Simulation summary

Calculations on a full inhibitor layer of (dimethylamino)trimethylsilane (bound by SiMe3(NMe2) + H* → SiC3H9* + C2H7N) on hexagonal-phase La2O3(0001) hydroxylated to 10.0 OH groups/nm² (supercell area 1.20 nm², surface density 2.5 molecules per nm²) with r²SCAN+rVV10 (remark: the slab has a lower form; this layer may not form) yield a highest occupied level of the slab (relative to vacuum) of -4.91 eV and a lowest unoccupied level of the slab (relative to vacuum) of -0.76 eV.
With B2GP-PLYP-D3(BJ)//ωB97X-D3(BJ), we obtain for dissociative electron attachment to gas-phase W(CO)(NO) producing W(NO)⁻ and CO (remark: not checked against measurements; spin-contaminated; a ground state's spin is unsure) a thermochemical threshold energy at 0 K of 0.08 eV.
Calculations on crystalline InP (F-43m) containing 6.25 Ge_P impurities per hundred P sites (1.2×10²¹ cm⁻³) (ordered neutral dopants, r2SCAN+rVV10 lattice parameters of the pristine host, spin-orbit coupling neglected) with DFT-r2SCAN (remark: the same calculation in HSE06 missed its lab check) yield a calculated change in the band gap (undoped host with as many holes in jellium) of 0.024 eV, a rise of the absorption edge (undoped host with as many holes in jellium) of 0.541 eV, an optical effective mass (undoped host with as many holes in jellium) of 0.547 m_e and a unscreened plasma energy (undoped host with as many holes in jellium) of 1.76 eV.
Calculations on Ru_i in zinc-blende InP (in the lowest-lying minimum on its diffusion path) with DFT-PBEsol (remark: a rival form or path lies close; the same calculation in r2SCAN missed its lab check) yield a relaxation volume (charge 0) of 11.1 Å³.
Calculations on the reaction [C4H9O3P]H* + HfCl4 → [C4H9O3P]HfCl3* + HCl at a full inhibitor layer of butylphosphonic acid (bound by BuPO3H2 + OH* → PC4H10O3* + H2O; 4.7 per nm²) on amorphous Ta2O5 surface with an OH density of 4.7 nm⁻² (A = 1.27 nm², P = 10 Pa) with transition-state theory on ωB97M-V//r²SCAN+rVV10 (remark: not checked against measurements; one patch of a glass that a learned potential made; the slab has a lower form; with estimated vibrations) yield a Arrhenius activation energy of the reaction from the adsorbed state (250 °C) of 0.59 eV, a log10 of the rate constant of the reaction from the adsorbed state in s⁻¹ (250 °C) of 5.7 and a log10 of the reaction probability per collision (250 °C) of -6.4.
With B2GP-PLYP-D3(BJ)//ωB97X-D3(BJ), we obtain for the reaction TiCl2Br2(g) → TiCl2Br(g) + Br(g) (remark: not checked against measurements) a bond dissociation energy at 0 K of 3.46 eV.
Calculations on a surface O atom (bonded to 3 Hf; 4.7 Å below the adsorbate-free surface's top heavy atom; one of 3 alike) beside intact adsorbed acetylacetone (enol) on monoclinic HfO2(-111) fluorinated to 18.3 F atoms/nm² (surface concentration Γ = 0.76 nm⁻²) with HSE06 ΔSCF on r²SCAN+rVV10 geometries (remark: its lab check passed, but had no case like this; the surface is metastable, as it has a lower form; a bond of the surface opens) yield a core-level O 1s binding energy (from the vacuum level of the adsorbate-free surface, calibrated to one measured line) of 537.48 eV and a core-level O 1s binding-energy shift (relative to the substrate's own line) of -0.47 eV.
With LAK on r²SCAN geometries, we obtain for an In atom (bonded to 6 O at 2.09 to 2.28 Å) in amorphous In-Ga-Zn oxide (In:Ga:Zn = 10:1:1) (defect-free, quenched sample 4) (remark: such values missed their lab check, which had only other elements; a learned potential made the glass) a quadrupole coupling C_Q of ¹¹⁵In of 186 MHz.
With DFT-r2SCAN, we obtain for F_i in AlOs (space group Pm-3m) (most favorable position, F surrounded by 2 Al and 2 Os atoms) a shortest F-Al distance of 1.94 Å, a shortest F-Os distance of 2.13 Å and a distance of F from the nearest ideal Os site of 1.57 Å.
With scalar-relativistic PBE0, we obtain for a single gas-phase pair of neutral Ti and Re atoms (lowest state identified, atoms colliding head-on, vs. initial relative kinetic energy) (remark: not checked against measurements; lacks spin-orbit coupling, which matters here) a distance of closest approach (at 1 eV) of 1.592 Å, a distance of closest approach (at 3 eV) of 1.529 Å, a distance of closest approach (at 10 eV) of 1.410 Å, a distance of closest approach (at 30 eV) of 1.254 Å and a distance of closest approach (at 100 eV) of 1.043 Å.
Calculations on TaN (space group P-6m2) (WC-type structure, in shear on (10-10) along [0001], other stresses relaxed) with DFT-PBEsol (remark: not checked against measurements) yield an engineering shear strain at the peak stress of 15 %.
Calculations on a tetragonal BaTiO3(001) film (space group P4mm) between two short-circuited RuO2-terminated SrRuO3(001) electrodes (17 cation planes thick, ending in BaO, cubic perovskite SrRuO3 strained to fit the film, abrupt single-domain model, with Pb in place of all the outermost cations at its top interface, polarized toward the top interface) with LDA on r²SCAN+rVV10 geometries (remark: not checked against measurements; sensitive to spin; a band edge may be pinned at the Fermi level) yield an out-of-plane electric field in the film (negative if it opposes the polarization) of -2.1 MV/cm.
With PBEsol + Landauer transport, we obtain for interstitial N at the asymmetric 52.2° grain boundary (3 -4 0)/(2 -11 10) (Σ75) in fcc Cu (site ranked 1 of 90 from the most stable by a learned potential, 1.04 solute atoms per nm²) (remark: the same calculation in r2SCAN missed its lab check on pure metals' clean boundaries) a specific resistance added to the clean boundary's of 0.104 fΩ m², a specific resistance of 0.299 fΩ m², a mean electron reflection probability of 25.9 % and a Landauer conductance per area of 0.8662 ×10¹⁵ S/m².
With RPBE, we obtain for the coincidence interface of Cu(111) with Ru(0001) (matched at 13:12 surface cells, rotated by 16.1°, Ru strained by -2.7% and -2.7%) (remark: the same calculation in r2SCAN missed its lab check; an idealized interface) a work of adhesion of 2.55 J/m².
With DFT-r2SCAN, we obtain for B_Ga–F_i in hexagonal GaN (lowest formation energy configuration for each q) (remark: not checked against measurements) a relaxation volume (charge 0) of 0.8 Å³, a slope of the formation energy with tensile biaxial strain in the (001) plane (charge 0) of -110 meV/%, a slope of the formation energy with tensile strain under uniaxial stress along [100] (charge 0, minimum over orientations) of -106 meV/% and a slope of the formation energy with tensile strain under uniaxial stress along [100] (charge 0, maximum over orientations) of 101 meV/%.
With rev-vdW-DF2, we obtain for subsurface interstitial O under the Si-terminated NiSi2(111) surface (the most weakly bound atom of an adsorbed layer of 5.9 O atoms/nm² (3 per cell), with the others left on the surface, most stable site up to 2.58 Å deep) (remark: this method missed its lab check on pure metals; the layer reconstructs the surface, and other reconstructions may be lower; a whole plane shifted sideways, so it may depend on the slab's size; reference state: metastable, as a structure with a displaced host atom lies lower) an energy relative to O on the surface of 0.89 eV.
Calculations on F on O's site in tetragonal PbTiO3 (space group P4mm) (on the 1b site with 1 Ti neighbours at a mean 1.76 Å) with r²SCAN with HSE06 band edges + a polaron self-interaction correction (remark: such peaks were too low in GaN; this method missed its lab check on levels) yield an emission peak if radiative (hole capture at charge 0) of 1.75 eV.
Calculations on Zr(NEtMe)4 adsorbed on Si0.5Ge0.5(100)-(2×1), with one Cl on each dimer atom (molecular adsorbate, areal density 0.41 nm⁻²) with r²SCAN+rVV10 (remark: the gap nearly closes, so it's sensitive to the cell and method; one random arrangement of the alloy) yield a net Bader charge on the adsorbate of 0.08 e and a vacuum level shift on adsorption of -0.13 eV.
Calculations on a single gas-phase pair of neutral Ne and In atoms (lowest state identified, atoms colliding head-on, vs. initial relative kinetic energy) with scalar-relativistic CCSD(T) (remark: not checked against measurements) yield a distance of closest approach (at 1000 eV) of 0.4958 Å and a distance of closest approach (at 3000 eV) of 0.3259 Å.
Calculations on a C atom (in C4H12N2Sn; bonded to 3 H and N; C-N 1.44 Å) of the adsorbed product of the step O-Sn(NMe2)3* + H → O-Sn(NMe2)2* + HNMe2 (earlier: Sn(NMe2)4 binds at O-H and loses NMe2 as HNMe2) on OH-terminated α-cristobalite SiO2(101) bearing 4.9 single Si–OH groups per square nanometer (surface concentration Γ = 0.61 nm⁻²) with PBEsol ΔSCF on r²SCAN+rVV10 geometries (remark: its lab check passed, but had no case like this; the product may have lower forms) yield a core-level C 1s binding energy (from the vacuum level of the adsorbate-free surface, calibrated to one measured line) of 291.49 eV.
With DFT-r2SCAN, we obtain for the Σ = 3 (441)/(225)[1-10] asymmetrical tilt boundary in CsCl-type RuAl a radius of the largest interstitial hole, to the nearest nucleus of 2.09 Å.
Calculations on gaseous c-C4HF7 (name: heptafluorocyclobutane) with ωB97M-V//ωB97X-D3(BJ) (remark: not checked against measurements) yield an adiabatic ionization energy (the cation is rearranged) of 11.02 eV, an adiabatic electron affinity (the anion is much stretched) of 0.35 eV and an anion vertical detachment energy (the anion is much stretched) of 3.11 eV.
With rev-vdW-DF2, we obtain for H2 adsorbed on Si-terminated C54-TiSi2(111) (remark: this method missed its lab check) an adsorption energy (negative if bound) of -0.05 eV.
Calculations on the reaction HfCp(NMe2)3 → C11H22HfN3* + H* (by C-H scission; HfCp(NMe2)3 = (cyclopentadienyl)tris(dimethylamido)hafnium) at a full inhibitor layer of bis(dimethylamino)dimethylsilane (bound by SiMe2(NMe2)2 → SiC4H12N* + C2H6N*; 1.3 per nm²), less one molecule per cell, on bare W(110) (1.48 nm² cell) with rev-vdW-DF2//r²SCAN+rVV10 (remark: not checked against measurements; an unconfirmed saddle) yield a transition-state energy (relative to the separated reactants) of -1.31 eV, an activation barrier (from the adsorbed state) of 0.49 eV and a shift of the transition-state energy by the inhibitor (inhibited less uninhibited surface, each at its best site) of 1.36 eV.